DFT results

compound, symmetry, case, method, remark, result
ZrAuIn, "P6₃mc, hexagonal", -, EV93, -, density of states within about 0.4 eV of the Fermi level 0.360 states/eV per atom
Ca₄IrO₆, "R3̄c, rhombohedral", "P_O center, 8.33% P", HSE, -, calculated widest gap near the Fermi level 1.218 eV; calculated gap between filled and empty levels 1.028 eV; net spin moment of the cell 1 μB; largest spin moment on one atom 0.264 μB
Ru₂Rh₃CoAl₆, "I4/mmm, tetragonal", "neutral Ru_Rh center (site 2 of 2), 24-atom cell", GGA-PBEsol, -, density of states within about 0.4 eV of the Fermi level 0.379 states/eV per atom
GaAl₅P₄As₂, "P3m1, trigonal", "Zn_Al center (site 1 of 5), 5% Zn", r²SCAN, "doubtful: the moment doesn't fit the electron count, so bands are partly filled on this k-mesh", net spin moment of the cell 0.553 μB; largest spin moment on one atom 0.056 μB